Simulation summary

Ta3GaB (Cmcm) was studied in r²SCAN, where its energy of formation equals -0.33 eV per atom.

Sr6ThO8 (Fm-3m) was studied in r²SCAN, where its energy of formation equals -3.15 eV per atom.

Within r²SCAN, Zr8O2N7 (R-3m) is found to have a density of 6.79 g/cm³, an energy above competing phases of 207 meV/atom, a cohesive energy of 7.05 eV/atom and a states at Fermi level of 0.25 per eV per atom.

TiAg2Al5 (Pmma) was studied in r²SCAN, where its energy of formation equals -0.20 eV per atom.

Hf24Os30Ga11 (I4/m) was studied in r²SCAN, where its theoretical band gap equals 0.00 eV.

GeSi2O6 (C2/c) was studied in r2SCAN+rVV10, where its density-of-states mass of the electrons equals 0.54 mₑ, its density-of-states mass of the holes equals 2.79 mₑ, its electrons' least distance to the next band, among the states near their edge equals 2.03 eV, its electron mass in the lightest direction equals 0.50 mₑ, its electron mass in the heaviest direction equals 0.62 mₑ and its distance from the electrons' edge to the other spin's equals 0.00 eV.

Ga4Nb3O14 (P-1) was studied in r²SCAN, where its energy of formation equals -2.37 eV per atom.

Fe8TiO14 (R3) was studied in r2SCAN+U, where its theoretical band gap equals 2.28 eV.